DFT results

Tl knocked out of GaSb at +2% strain
functional: PBEsol with the dimer method
barrier against return: 0.469 eV